Simulation summary

formula  method  remark  reaction energy (each species adsorbed separately) [eV]
the reaction Mo(cyclo[C(CH2)CHCHCHCHCH])(PhMe)* → Mo(PhMe)* + cyclo[C(CH2)CHCHCHCHCH]* on Mo(110)  optB88-vdW//rev-vdW-DF2  this method puts whole depositions too far uphill  -0.63
the reaction CH3C(C)C(C)CHCHCC* → CH2C(C)C(C)CHCHCC* + H* on Ru(0001)  RPBE//rev-vdW-DF2  not checked against measurements  0.16